C16H22N2O4S (space group P1), at 4 GPa / PBEsol+D3 / electron band mass: 0.77 m₀
tetragonal Pd₄PtZn₅ (space group P4/mmm, no. 123) / DFT-r2SCAN / E_f: -0.59 eV atom⁻¹
hexagonal Ir₆MnTi (space group P6̄m2, no. 187) / SevenNet-0 (machine-learned potential) / bulk modulus B0: 262 GPa
rhombohedral CaCoF₆ (space group R3̄m, no. 166) / LDA+U / maximum local spin moment: 3.492 μ_B
monoclinic Al₄GeRu₆Si (space group C2/m, no. 12), -0.5% strain applied along the [100] axis / DFT-r2SCAN / distance from silicon to the furthest atom in its first coordination sphere: 2.566 Å / ⟨ε⊥⟩: 0.134 %
C6H4S4 (space group P21/c), at 1.5 GPa / r²SCAN+D3(BJ) (remark: without LO-TO splitting) / highest Γ-point phonon frequency: 3237 cm⁻¹
Nb2MoWPt2Al10 (space group Fmm2), at 10 GPa / DFT-r2SCAN / near-Fermi-level density of states (DOS, window half-width ≈ 0.4 eV): 0.395 states/eV per atom
cubic CaCl₆K₂Pb (space group Fm3̄m, no. 225) / DFT-HSE06 / theoretical smallest valence-to-conduction band gap at the same k-point: 5.294 eV / harmonic average of the effective mass of holes over crystal directions: 1.077 m₀ / median photon energy hν for optical transitions: 9.451 eV
orthorhombic Cu₂GeSTe₃Zn (space group Aem2, no. 39) / DFT-r2SCAN / relative energy vs. Cm ordering: 24.81 meV per atom
Tl4CdHgS4 (space group P2/m) / DFT-r2SCAN / modulus of rigidity (Hill average): 6.03 GPa / aggregate Young's modulus Y (VRH): 16.09 GPa / median photon energy hν for optical transitions: 4.026 eV / Voigt-Reuss-Hill Poisson ratio ν_VRH: 0.334 / isotropic aggregate VP: 1.819 km/s
C4H15B11Br6Pb (space group P-1) / rVV10 / bulk modulus B0: 13 GPa
MoW3S7Se (space group P3m1) / DFT (LDA) / theoretical band gap Eg: 0.56 eV
Ta7Ge (space group Pm-3) / DFT-HSE06 (remark: without LO-TO splitting) / highest Γ-point phonon frequency: 248 cm⁻¹
Ca2PtO4 (space group Cmmm) / DFT-r2SCAN / modulus of rigidity (Hill average): 54.22 GPa / aggregate Young's modulus Y (VRH): 139.1 GPa / Voigt-Reuss-Hill Poisson ratio ν_VRH: 0.282 / isotropic aggregate VP: 5.684 km/s / vt (polycrystal): 3.130 km/s
Co4PtPd4 (space group I4/mmm) / EAM (force field) / softest optical mode frequency at q = 0 (negative if unstable): 101.9 cm⁻¹
tetragonal Pb₂Pt₂SSe₃ (space group P4mm, no. 99) / PET-OMAD-S (machine-learned potential) / volume: 22.0 Å³ per atom
monoclinic LiO₆RuY₂ (space group C2/m, no. 12), pressurized to 5 GPa / PBEsol+DMFT / maximum PM-phase persistent d-shell moment: 2.299 μ_B / max. instantaneous d moment: 2.621 μ_B
cubic AlRhRuTi (space group F4̄3m, no. 216) / DFT-PBEsol / E_f: -0.96 eV atom⁻¹
MnCu5P (space group P4/mmm) / DFT-PBEsol / E_f: 0.10 eV atom⁻¹
rhombohedral CuPdSrZn (space group R3m, no. 160) / PBEsol+SOC / near-Fermi-level density of states (DOS, window half-width ≈ 0.2 eV): 0.415 states/eV per atom
Ge3Si2 (space group Imma) / HSEsol / theoretical band gap Eg: 0.94 eV [experiment: Si0.4Ge0.6 (alloy, amorphous): optical gap 1.41 eV (film, hydrogenated alloy)]
orthorhombic Co₇Fe (space group Fmmm, no. 69) / MEAM (force field) / bulk modulus B0: 204 GPa
trigonal HfSe₁₀Sn₄ (space group P3̄m1, no. 164), +0.5% isotropic strain within the (0001) plane / rev-vdW-DF2 / electron band mass: 0.38 m₀
Ga2STe2 (space group Imm2), -1.5% biaxial strain in the (100) plane / DFT (LDA) / harmonic average of the effective mass of holes over crystal directions: 0.273 m₀
monoclinic BrCl₃W (space group C2/m, no. 12), pressurized to 1.5 GPa / r²SCAN+D3(BJ) / distance from bromine to the furthest atom in its first coordination sphere: 2.639 Å / volume strain εV: -6.077 %
monoclinic S₂SeTe₂Zn₅ (space group C2/m, no. 12) / DFT-HSE06 / theoretical band gap Eg: 0.00 eV
monoclinic CFSr (space group C2/m, no. 12) / DFT-HSE06 / distance from carbon to the closest atom in its first coordination shell: 1.248 Å / distance from carbon to the furthest atom in its first coordination sphere: 1.248 Å
AlIn2GaP3Sb (space group Pm) / DFT (LDA) / theoretical smallest valence-to-conduction band gap at the same k-point: 0.248 eV
monoclinic Ca₂N₃PSnZr (space group Pm, no. 6) / MS-PBEl / near-Fermi-level density of states (DOS, window half-width ≈ 0.2 eV): 0.034 states/eV per atom
trigonal Cd₃Hg₅S₄Se₄ (space group P3m1, no. 156) / MACE-MPA-0 (machine-learned potential) / single-crystal elastic constant C44: 11.24 GPa / Voigt-Reuss-Hill Poisson ratio ν_VRH: 0.357 / isotropic aggregate VP: 3.070 km/s / vt (polycrystal): 1.446 km/s / Debye temperature (elastic): 158.2 K
monoclinic Cu₂Mn (space group P2₁/m, no. 11) / SevenNet-l3i5 (machine-learned potential) (remark: doubtful: it relaxed to a cell whose proportions differ from the given one's by over 8%) / Debye temperature (elastic): 297.0 K
Mg2TiHg (space group P4/mmm) / DFT-PBEsol / bulk modulus B0: 74 GPa